- Ga<sub>2</sub>CuAuLa (No. 129): PBEsol enthalpy of formation -0.58 eV atom⁻¹
- LiHfRhGe (F-43m): RPA@r2SCAN (remark: doubtful: it includes the strain energy of another functional's geometry) enthalpy of formation -0.73 eV atom⁻¹
- NiRh<sub>6</sub>Co (No. 139): PBEsol enthalpy of formation 0.06 eV atom⁻¹
- NiCo<sub>2</sub>Fe (No. 119): TM (remark: doubtful: it includes the strain energy of another functional's geometry) enthalpy of formation -0.03 eV atom⁻¹